Simulation summary

Within r2SCAN+rVV10, a freestanding (010)-oriented brookite (Pbca) TiO2 film 3 cation layers thick (indexed on a 9.2 × 5.4 × 5.1 Å cell, bare) (remark: not checked against measurements; the k-mesh can miss a band edge) is found to have a bulk-referenced electron affinity (average of the two surfaces) of 4.61 eV.
a free-standing Hf0.5Zr0.5O2 slab (parent phase: monoclinic P21/c, orientation: (001), cation layers: 6) (Hf and Zr in alternate planes, at +1.5% biaxial strain, bare) was studied in HSE06 on r2SCAN+rVV10 geometries (remark: not checked against measurements; the k-mesh can miss a band edge), where its χ (from bulk CBM, face with higher E_vac) equals 2.94 eV and its electron affinity χ of the lower-E_vac face, referenced to the bulk conduction band minimum equals 2.87 eV.
a vacuum-separated HfO2 (011) slab containing 6 cation planes and constructed from the non-centrosymmetric orthorhombic structure (space group Pca2_1) (polar axis c, with 3 H2O taken up on each face and 1 × (H⁺ taken off on the positive face and H⁺ added on the negative face) per 37 Å² cell) was studied in r2SCAN+rVV10 (remark: not checked against measurements; some molecules are loosely bound and turn easily; sensitive to the arrangement of H; the k-mesh can miss a band edge), where its electron affinity from the bulk CBM at the positive polar surface equals 1.48 eV and its χ (bulk CBM, P⁻ surface) equals 1.69 eV.
a free-standing (001) film of 7 cation layers cut from monoclinic (P21/c) ZrO2 (bare) was studied in one-shot HSE06 on r2SCAN+rVV10 orbitals and geometries (remark: not checked against measurements; the k-mesh can miss a band edge), where its bulk-referenced electron affinity (average of the two surfaces) equals 3.01 eV.
Within HSE06 on r2SCAN+rVV10 geometries, a free-standing (01-11) film of 6 cation layers cut from hexagonal (P-3m1) La2O3 (indexed on a 3.9 × 3.9 × 6.1 Å cell, at -2% biaxial strain, bare) (remark: not checked against measurements; the k-mesh can miss a band edge) is found to have a bulk-referenced electron affinity (average of the two surfaces) of 0.72 eV.
Within r2SCAN+rVV10, a free-standing fluorite-type CeO2 (Fm-3m) nanosheet with (111) faces and 4 cation layers (bare) (remark: not checked against measurements; the k-mesh can miss a band edge) is found to have a bulk-referenced electron affinity (average of the two surfaces) of 4.49 eV.
a freestanding (110)-oriented film of rocksalt AlN (Fm-3m, 10 cation layers thick) (bare) was studied in r2SCAN+rVV10 (remark: not checked against measurements; the k-mesh can miss a band edge), where its bulk-referenced electron affinity (average of the two surfaces) equals -0.04 eV.
Within r2SCAN+rVV10, a free-standing α-PbO2-type (Pbcn) SnO2(100) slab with 6 cation layers (indexed on a 4.7 × 5.7 × 5.2 Å cell, with 2 HF taken up on each face per 30 Å² cell) (remark: not checked against measurements; sensitive to the arrangement of H; the k-mesh can miss a band edge) is found to have a bulk-referenced electron affinity (average of the two surfaces) of 6.53 eV.
a free-standing wurtzite (P6_3mc) ZnO(0001) slab with 4 cation layers (2×2 cell, with 2 × (OH⁻ added on the positive face and H⁺ added on the negative face) per 36 Å² cell) was studied in r2SCAN+rVV10 (remark: not checked against measurements; sensitive to the arrangement of H; the k-mesh can miss a band edge), where its electron affinity from the bulk CBM at the positive polar surface equals 3.03 eV and its χ (bulk CBM, P⁻ surface) equals 3.76 eV.
Within r2SCAN+rVV10, a (100) slab in vacuum with 3 cation layers cleaved from bulk θ-Al2O3 (space group C2/m) (indexed on a 11.8 × 2.9 × 5.6 Å cell, bare) (remark: not checked against measurements; the k-mesh can miss a band edge) is found to have a χ (from bulk CBM, face with higher E_vac) of 4.09 eV and an electron affinity χ of the lower-E_vac face, referenced to the bulk conduction band minimum of 1.45 eV.